{"formula": "O vacancy with added F near the amorphous SiO2/amorphous InGaZnO4 interface (model 2)", "case": "at a depth of 0.4 Å in amorphous SiO2 from interface 1", "xc": "r2SCAN", "remark": "one site in one model; one charge is only metastable; includes a wider rearrangement of the stack; the same calculation in HSE06 missed its lab check", "transition level above valence band of amorphous InGaZnO4 (+1/0) [eV]": 3.73, "transition level above valence band of amorphous InGaZnO4 (+1/-1) [eV]": 2.72}
{"formula": "near-interface O vacancy with added NH, for a-Al2O3 on a-InGaZnO4", "case": "at a depth of 0.7 Å in amorphous InGaZnO4 from interface 2", "xc": "TASK", "remark": "one site in one model; one charge is only metastable; the glass itself may hold the carrier; the same calculation in HSE06 missed its lab check", "transition level above valence band of amorphous InGaZnO4 (+1/0) [eV]": -0.09}